Calculated properties

## MoAu2B4 (P-3m1)
r2SCAN results
crystallographic density D_x: 11.42 g/cm^3
cohesive energy E_c: 5.21 eV/atom
D(E_F): 0.169 per eV per atom

## MnFe6Co4Al (Pmma)
r2SCAN results
crystallographic density D_x: 7.66 g/cm^3
energy above the lowest-energy combination of other phases: 14 meV atom⁻¹
cohesive energy E_c: 4.69 eV/atom
D(E_F): 0.29 per eV per atom

## LuScCl6 (R-3)
r2SCAN results
crystallographic density D_x: 3.50 g/cm^3
energy above the lowest-energy combination of other phases: 42 meV atom⁻¹
cohesive energy E_c: 4.48 eV/atom

## Cu5Sb4Te5 (Imm2)
r2SCAN results
crystallographic density D_x: 6.10 g/cm^3
energy above the lowest-energy combination of other phases: 45 meV atom⁻¹
cohesive energy E_c: 2.97 eV/atom
D(E_F): 0.25 per eV per atom

## SnSiO4 (I41/amd)
r2SCAN+rVV10 results
crystallographic density D_x: 5.55 g/cm^3
cohesive energy E_c: 5.65 eV/atom

## Fe7Co11 (Cmmm)
r2SCAN results
crystallographic density D_x: 8.49 g/cm^3
energy above the lowest-energy combination of other phases: 46 meV atom⁻¹
cohesive energy E_c: 4.83 eV/atom
D(E_F): 0.60 per eV per atom

## Na2LiAlH6 (P21/c)
r2SCAN results
crystallographic density D_x: 1.47 g/cm^3
energy above the lowest-energy combination of other phases: -14 meV atom⁻¹
cohesive energy E_c: 2.44 eV/atom
experiment: Na2LiAlH6 (Fm-3m): density 1.405 g/cm³

## ZrTaN (P4/nmm), spin polarisation off
r2SCAN results
crystallographic density D_x: 10.96 g/cm^3
cohesive energy E_c: 7.39 eV/atom
D(E_F): 0.47 per eV per atom

## KBi3O3SIF (P21/m)
r2SCAN+rVV10 results
crystallographic density D_x: 7.25 g/cm^3
energy above the lowest-energy combination of other phases: 53 meV atom⁻¹
cohesive energy E_c: 3.70 eV/atom

## Mg4ZnO5 (I4/m)
r2SCAN results
crystallographic density D_x: 4.31 g/cm^3
energy above the lowest-energy combination of other phases: 17 meV atom⁻¹
cohesive energy E_c: 4.94 eV/atom

## KPd4Se2Cl4 (P-42m)
r2SCAN results
crystallographic density D_x: 4.76 g/cm^3
energy above the lowest-energy combination of other phases: 12 meV atom⁻¹
cohesive energy E_c: 3.33 eV/atom
D(E_F): 0.22 per eV per atom

## RbScTe2 (R-3m)
r2SCAN+rVV10 results
crystallographic density D_x: 4.75 g/cm^3
energy above the lowest-energy combination of other phases: 9 meV atom⁻¹
cohesive energy E_c: 3.98 eV/atom